DFT results

Compound; Case; Functional; Remark; Static dielectric constant in the c-plane, strain-clamped; Static dielectric constant parallel to c at constant strain, ε_∥^S
wurtzite Al0.67Sc0.33N with B on 8.33% of the cation sites; (0001) film at 0% biaxial strain, one quasi-random Al28Sc16B4N48 cell; r2SCAN+rVV10; not checked against measurements; 10.11; 16.86
Y-doped wurtzite AlN with Y on 41.7% of cation sites; stress-free, one quasi-random Al28Y20N48 cell; PBEsol; -; 11.53; 15.23
Zn0.67Mg0.33O (wurtzite), Y content 12.5% of cation sites, compensating cation vacancies 6.25% of cation sites; stress-free, one quasi-random Zn23Mg16Y6O48 cell; HSE06; not checked against measurements; 7.83; 11.64
lithium- and silicon-codoped wurtzite GaN, with 4.17% and 8.33% of cation sites occupied, respectively; stress-free, one quasi-random Ga42Si4Li2N48 cell; r2SCAN+rVV10; not checked against measurements; 9.58; 10.54
wurtzite Al0.75Sc0.25N with Gd on 12.5% of the cation sites; stress-free, one quasi-random Al30Sc12Gd6N48 cell; HSE06; -; 9.97; 14.11
Gd-doped wurtzite GaN with Gd on 8.33% of cation sites; (0001) film at 0% biaxial strain, one quasi-random Ga44Gd4N48 cell; r²SCAN; not checked against measurements; 10.29; 11.71
wurtzite Al0.83Sc0.17N with La on 16.7% of the cation sites; stress-free, one quasi-random Al32Sc8La8N48 cell; r2SCAN+rVV10; -; 12.46; 14.96
wurtzite-type GaN substituted with beryllium on 12.5% of the cation sites and compensating nitrogen vacancies on 4.17% of the nitrogen sites; stress-free, one quasi-random Ga42Be6N46 cell; r2SCAN+rVV10; not checked against measurements; 9.30; 10.21